[MEAM (force field)] Ni₃CoMn₆ [P4mm, No. 99]: arithmetic mean of the Voigt and Reuss shear moduli = 55.41 GPa, VRH Young's modulus = 148.8 GPa, second-order elastic constant C11 = 251.6 GPa, second-order elastic constant C12 = 90.47 GPa, second-order elastic constant C13 = 130.5 GPa, second-order elastic constant C33 = 208.8 GPa
[vdW-DF-cx] L12 Pt3Sn [Pm-3m], -1% uniaxial strain along [111]: electronic DOS in a window of about ±0.2 eV centered on the Fermi energy = 0.309 states/eV per atom, average v_F = 2.999 10⁵ m/s, strain energy = 1.047 meV per atom, tension-positive uniaxial stress = -2.028 GPa
[MS1] Sr3Al2O6 [R-3c]: V/N = 15.6 Å³ per atom
[HSEsol] C₈H₂F₄O₄ [C2/m, No. 12]: calculated energy band gap = 5.20 eV
[PBEsol] AgLuKFrCl₆ [F-43m, No. 216]: V/N = 28.6 Å³ per atom
[r²SCAN] A15 Nb3Si [Pm-3n], -2.25% biaxial strain in the (001) plane, other dimensions held: average nearest-neighbor distance = 2.561 Å, minimum first-shell distance around Nb = 2.451 Å, longest Nb bond length in the first coordination shell = 3.113 Å
[MACE-MPA-0 (machine-learned potential)] NiMgC₂O₆ [R-3, No. 148] (remark: without LO-TO splitting): ω_max(Γ) = 1394 1/cm
[PBEsol] Ag₇Cu₂ [P-31m, No. 162], at 3 GPa: electronic DOS in a window of about ±0.2 eV centered on the Fermi energy = 0.237 states/eV per atom
[r2SCANh] Cd5BeS3Te3 [Cm], -3.6% biaxial strain in the (001) plane, other dimensions held: calculated smallest direct gap = 1.851 eV
[LDA] CrTa₇ [I4/mmm, No. 139]: electronic DOS in a window of about ±0.2 eV centered on the Fermi energy = 1.275 states/eV per atom
[rev-vdW-DF2] PtSn₂TiS₈ [Cm, No. 8]: V/N = 20.8 Å³ per atom
[PET-OMat-S (machine-learned potential)] Y2O2Te [I4/mmm], +1% biaxial strain in the (110) plane: strain energy = 2.056 meV per atom, ⟨σ_∥⟩ (tension positive) = 1.660 GPa